Simulation summary

| Crystal | Theory | Remark | E_seg relative to the most stable bulk Rh site (negative = bound) [eV] |
|---|---|---|---|
| diffusion of Si within the plane of the Σ3 (112)/[1-10] symmetric tilt GB of FCC Rh | RPBE | the same calculation in r2SCAN missed its lab check | -0.40 |